DFT results

| Formula | Case | Method | Result |
|---|---|---|---|
| gaseous WBr3 | name: tungsten tribromide | ωB97X-D3(BJ) | distance from the tungsten centre to a ligand bromine atom 2.385 angstrom; θ_Br-W-Br 120 deg |
| gaseous WBr2⁺ | quartet, cation of: tungsten dibromide | ωB97X-D3(BJ) | distance from the tungsten centre to a ligand bromine atom 2.309 angstrom; θ_Br-W-Br 145 deg |
| an intermediate of the gas-phase ligand exchange WBr5 + BH3 → WHBr4 + BH2Br | doublet, with both the old and the new bonds | ωB97X-D3(BJ) | W-Br bond length (bond that breaks during the reaction) 2.56 angstrom; W–Br Mayer BO (bond cleaved in the reaction) 0.61; B-H bond length (bond that breaks during the reaction) 1.30 angstrom; B–H Mayer BO (bond cleaved in the reaction) 0.51; W–H distance (bond formed in the reaction) 1.88 angstrom; Mayer bond order for the tungsten–hydrogen bond established in the course of the reaction 0.39 |